DFT results

r2SCAN+SOC predicts that n-type conduction in orthorhombic TiSnO4 in Cmmm has a thermopower at 600 K for a doping level of 1e+18 cm⁻³ of -552 μV/K, a thermopower at 600 K for a doping level of 1e+19 cm⁻³ of -355 μV/K, a thermopower at 600 K for a doping level of 1e+20 cm⁻³ of -173 μV/K and a thermopower at 600 K for a doping level of 1e+21 cm⁻³ of -62 μV/K. HSE06+SOC predicts that holes in Ba3Se2S in Immm has a thermopower at 600 K for a doping level of 1e+18 cm⁻³ of 674 μV/K, a thermopower at 600 K for a doping level of 1e+19 cm⁻³ of 477 μV/K, a thermopower at 600 K for a doping level of 1e+20 cm⁻³ of 287 μV/K and a thermopower at 600 K for a doping level of 1e+21 cm⁻³ of 130 μV/K. HSE06+SOC gives n-type conduction in orthorhombic scandium orthotantalate in Pnc2 a thermopower at 600 K for a doping level of 1e+18 cm⁻³ of -678 μV/K, a thermopower at 600 K for a doping level of 1e+19 cm⁻³ of -480 μV/K, a thermopower at 600 K for a doping level of 1e+20 cm⁻³ of -287 μV/K and a thermopower at 600 K for a doping level of 1e+21 cm⁻³ of -131 μV/K. HSE06+SOC predicts that n-type conduction in orthorhombic palladium phosphide sulfide in Pbcn has a thermopower at 600 K for a doping level of 1e+18 cm⁻³ of -681 μV/K, a thermopower at 600 K for a doping level of 1e+19 cm⁻³ of -483 μV/K, a thermopower at 600 K for a doping level of 1e+20 cm⁻³ of -286 μV/K and a thermopower at 600 K for a doping level of 1e+21 cm⁻³ of -102 μV/K. r2SCAN+SOC gives hole carriers in monoclinic AgPSe3 in C2/m (remark: The undoped crystal's own electrons and holes change the coefficient by 10 μV/K or more up to 10¹⁹ per cm³ at 900 K, and the second set's often at heavier doping and lower temperature too. Those values hang on the gap, and on giving electrons and holes the same relaxation time. r2SCAN usually makes a gap too narrow. HSE06 gives these bands a gap of 1.53 eV) a thermopower at 600 K for a doping level of 1e+18 cm⁻³ of 715 μV/K, a thermopower at 600 K for a doping level of 1e+19 cm⁻³ of 518 μV/K, a thermopower at 600 K for a doping level of 1e+20 cm⁻³ of 321 μV/K and a thermopower at 600 K for a doping level of 1e+21 cm⁻³ of 136 μV/K. r2SCAN+SOC predicts that hole carriers in orthorhombic Rb2PbO3 in Cmc21 (remark: The holes are so heavy that they may hop rather than move in bands, which the calculation assumes) has a thermopower at 600 K for a doping level of 1e+18 cm⁻³ of 841 μV/K, a thermopower at 600 K for a doping level of 1e+19 cm⁻³ of 643 μV/K, a thermopower at 600 K for a doping level of 1e+20 cm⁻³ of 444 μV/K and a thermopower at 600 K for a doping level of 1e+21 cm⁻³ of 246 μV/K. r2SCAN+SOC predicts that hole carriers in tetragonal Ca2ZnN2 in I4/mmm (remark: The undoped crystal's own electrons and holes change the coefficient by 10 μV/K or more up to 10¹⁹ per cm³ at 900 K, and the second set's often at heavier doping and lower temperature too. Those values hang on the gap, and on giving electrons and holes the same relaxation time. r2SCAN usually makes a gap too narrow. HSE06 gives these bands a gap of 1.63 eV) has a thermopower at 600 K for a doping level of 1e+18 cm⁻³ of 686 μV/K, a thermopower at 600 K for a doping level of 1e+19 cm⁻³ of 490 μV/K, a thermopower at 600 K for a doping level of 1e+20 cm⁻³ of 294 μV/K and a thermopower at 600 K for a doping level of 1e+21 cm⁻³ of 116 μV/K. HSE06+SOC predicts that hole carriers in triclinic Al17O21N3 in P1 (remark: The holes are so heavy that they may hop rather than move in bands, which the calculation assumes) has a thermopower at 600 K for a doping level of 1e+18 cm⁻³ of 776 μV/K, a thermopower at 600 K for a doping level of 1e+19 cm⁻³ of 578 μV/K, a thermopower at 600 K for a doping level of 1e+20 cm⁻³ of 380 μV/K and a thermopower at 600 K for a doping level of 1e+21 cm⁻³ of 180 μV/K. HSE06+SOC gives holes in Sr3(BO3)As in P63/mmc a thermopower at 600 K for a doping level of 1e+18 cm⁻³ of 737 μV/K, a thermopower at 600 K for a doping level of 1e+19 cm⁻³ of 539 μV/K, a thermopower at 600 K for a doping level of 1e+20 cm⁻³ of 340 μV/K and a thermopower at 600 K for a doping level of 1e+21 cm⁻³ of 140 μV/K. r2SCAN+SOC predicts that hole carriers in orthorhombic hafnium titanate in P21212 has a thermopower at 600 K for a doping level of 1e+18 cm⁻³ of 816 μV/K, a thermopower at 600 K for a doping level of 1e+19 cm⁻³ of 618 μV/K, a thermopower at 600 K for a doping level of 1e+20 cm⁻³ of 421 μV/K and a thermopower at 600 K for a doping level of 1e+21 cm⁻³ of 235 μV/K. HSE06+SOC predicts that electrons in Sr3Al2O6 in I4/mmm has a thermopower at 600 K for a doping level of 1e+18 cm⁻³ of -549 μV/K, a thermopower at 600 K for a doping level of 1e+19 cm⁻³ of -354 μV/K, a thermopower at 600 K for a doping level of 1e+20 cm⁻³ of -181 μV/K and a thermopower at 600 K for a doping level of 1e+21 cm⁻³ of -71 μV/K. HSE06+SOC gives n-type conduction in monoclinic InMoO4F in C2/m a thermopower at 600 K for a doping level of 1e+18 cm⁻³ of -748 μV/K, a thermopower at 600 K for a doping level of 1e+19 cm⁻³ of -550 μV/K, a thermopower at 600 K for a doping level of 1e+20 cm⁻³ of -351 μV/K and a thermopower at 600 K for a doping level of 1e+21 cm⁻³ of -155 μV/K.